zinc-blende GaP in F-43m, Ge on P's site, charge 0, spin 1/2, about C1 symmetry, nucleus: P with 4 Ga at 2.35 to 2.37 Å, 3.91 Å from the atom with the most spin; DD-PBE0 on HSE06 geometries (remark: sensitive to the k-mesh; the isotropic part lacks core polarization); isotropic ³¹P hyperfine coupling a: 17.8 MHz; axial ³¹P hyperfine coupling b (A∥ = a + 2b): 19.1 MHz